First-principles data

FeRh4 (space group I4/mmm), neutral N interstitial, 25-atom cell, Rh-rich by PBEsol (remark: not the ground state) → formation energy 0.2 eV
TiCo₄Al₃ (space group I4/mmm, no. 139), neutral Co antisite on the Al site (site 2 of 2), 32-atom cell, from the pure elements by MACE-MPA-0 (machine-learned potential) → formation energy 1.8 eV
WPt₆Zn (space group P4/mmm, no. 123), neutral Zn vacancy, 32-atom cell, from the pure elements by r2SCAN+SOC → formation energy 1.8 eV
rhombohedral Y2Fe17N3 (space group R-3m), neutral Fe vacancy (site 2 of 4), 44-atom cell, from the pure elements by PBEsol → formation energy 1.7 eV
Ba₃VO₅ (space group I4/mcm, no. 140), neutral interstitial Ba, 36-atom cell, from the pure elements by PBEsol → formation energy 4.4 eV
ordered Sn₀.₅Ge₃.₅C (space group I4̄m2, no. 119), neutral Ge antisite on the C site, 50-atom cell, from the pure elements by PET-OMAD-S (machine-learned potential) → formation energy -2.4 eV
ordered GaAs₀.₂₅Sb₀.₇₅ (space group P4̄m2, no. 115), neutral Sb antisite on the As site, 32-atom cell, from the pure elements by PET-OMAD-S (machine-learned potential) → formation energy 0.3 eV
YScZn₆ (space group P4/mmm, no. 123), neutral Y antisite on the Sc site, 32-atom cell, from the pure elements by HSE06 (remark: doubtful: it includes the strain energy of another functional's geometry) → formation energy 0.0 eV
YScInAl (space group P4mm, no. 99), neutral Y antisite on the In site, 32-atom cell, from the pure elements by PET-MAD-S 1.6 (machine-learned potential) → formation energy 1.2 eV
ScZr₃N (space group Pm3̄m, no. 221), neutral Sc vacancy, 35-atom cell, from the pure elements by MACE-MPA-0 (machine-learned potential) → formation energy 2.2 eV
CuN3C3H4Cl (space group P-1), neutral Cu-on-C antisite (site 1 of 3), 24-atom cell, from the pure elements by r2SCAN+D3(BJ) → formation energy 3.0 eV
LaScO₃ (space group P6̄m2, no. 187), neutral Sc antisite on the La site, 45-atom cell, from the pure elements by BEEF-vdW (remark: doubtful: it includes the strain energy of another functional's geometry) → formation energy -0.5 eV
SrCa₃Pt (space group Pm3̄m, no. 221), neutral Sr antisite on the Ca site, 40-atom cell, from the pure elements by r2SCAN → formation energy 0.2 eV
Ca₆Pd₅Ag (space group Cmmm, no. 65), neutral Ca antisite on the Pd site (site 3 of 3), 36-atom cell, from the pure elements by optB88-vdW (remark: doubtful: it includes the strain energy of another functional's geometry) → formation energy 2.2 eV
Pt₂AuCu₉ (space group P4/mmm, no. 123), neutral Cu antisite on the Au site, 48-atom cell, from the pure elements by HSE06 (remark: doubtful: it includes the strain energy of another functional's geometry) → formation energy 0.3 eV
Mg₂Ga₃AlO₈ (space group R3m, no. 160), neutral O vacancy (next to 2 Ga and 2 Mg), 28-atom cell, from the pure elements by SevenNet-l3i5 (machine-learned potential) → formation energy 5.5 eV
Ru₃PtAl₄ (space group R3̄m, no. 166), neutral Al antisite on the Ru site (8-fold site), 32-atom cell, from the pure elements by SevenNet-l3i5 (machine-learned potential) → formation energy 0.3 eV
Nb₅Pd₂ (space group I4/mmm, no. 139), neutral interstitial H, 35-atom cell, Nb-rich by PET-MAD-S 1.6 (machine-learned potential) → formation energy -0.5 eV
Hf₂CSb (space group P6₃/mmc, no. 194), neutral Hf antisite on the Sb site, 32-atom cell, from the pure elements by PBEsol → formation energy 2.3 eV
ZrFe₃Ge₂ (space group P6₃/mmc, no. 194), neutral Ge vacancy, 36-atom cell, from the pure elements by PBEsol → formation energy 3.1 eV
LiNbIrAl (space group F-43m), neutral Ir-on-Al antisite, 32-atom cell, from the pure elements by PET-OMat-S (machine-learned potential) → formation energy 2.8 eV
SiGe (space group P63mc), neutral Si vacancy (site 1 of 3), 36-atom cell, Ge-rich by MACE-MPA-0 (machine-learned potential) → formation energy 2.1 eV
In2GaAlO6 (space group P1), neutral O vacancy (next to 2 Al and 1 In), 30-atom cell, from the pure elements by MACE-MPA-0 (machine-learned potential) → formation energy 3.9 eV
Bi₂Sb₄Se₄Te₅ (space group P1, no. 1), neutral Se antisite on the Sb site (site 2 of 4), 30-atom cell, from the pure elements by N12 (remark: doubtful: it includes the strain energy of another functional's geometry) → formation energy 1.1 eV